| Compound | Space group | Case | Theory | Remark | Result | measured |
|---|---|---|---|---|---|---|
| Au₂Al | I4/mcm, #140 | on the lattice of Au2In | MS-PBEl | doubtful | DOS near E_F (about ±0.2 eV) 0.321 states/eV per atom | - |
| LaScP₂ | P4/mmm, #123 | - | DFT-HSE06 | without LO-TO splitting | highest optical phonon frequency at Γ 322 1/cm | - |
| Cr3S2 | I4/mmm | - | HSE12s | - | calculated band gap 0.00 eV | - |
| KH₂SI | Pmma, #51 | - | mBEEF | - | formation enthalpy -0.80 eV per atom | - |
| Bi₄Se₂S | R3̄m, #166 | at 1.5 GPa | DFT (LDA) | - | DOS near E_F (about ±0.2 eV) 0.105 states/eV per atom | - |
| CsKS | P42/mmc | - | RS-DDH | - | calculated smallest direct gap 3.779 eV | - |
| Fr2NaGaCl5F | I4mm | - | TASK | - | calculated smallest direct gap 4.938 eV | - |
| In4AlSb3P2 | Cm | +1% biaxial strain in the (001) plane | DFT-PBEsol | - | E_strain 1.417 meV atom⁻¹; mean in-plane stress σ_∥ (positive = tensile) 0.762 GPa | - |
| Al₃PAs₂ | Imm2, #44 | +3% biaxial strain in the (001) plane | DFT-r2SCAN | - | lattice parameter along the a axis 4.086 angstrom; lattice constant b 12.25 angstrom; c-axis length 5.437 angstrom; volumetric mass density 3.195 g cm⁻³; mean NN distance 2.425 angstrom; shortest P–X distance (X in the first shell) 2.397 angstrom | - |
| anatase-type zirconium dioxide | - | - | DFT (LDA) | - | softest optical mode frequency at q = 0 (negative if unstable) 121.0 1/cm; one-third of the trace of the high-frequency dielectric tensor 4.471; mean long-wavelength refractive index 2.115; birefringence (n_e − n_o) -0.049 | ZrO2 (baddeleyite, P21/c): size of the birefringence 0.07 (greatest minus least index); ZrO2 (phase not stated): electronic permittivity 4.8 (from refractive index squared), refractive index 2.2 (at 633 nm) |
| Mn3Pt | P63/mmc | on the lattice of Mn3Pb | DFT-HSE06 | - | softest optical mode frequency at q = 0 (negative if unstable) -66.70 1/cm | - |
| In₂SnPb | I4̄m2, #119 | -1% uniaxial strain along [010] | r²SCAN+rVV10 | - | DOS near E_F (about ±0.2 eV) 0.514 states/eV per atom; E_strain 0.222 meV atom⁻¹; axial stress under uniaxial loading (tensile positive) -0.257 GPa | - |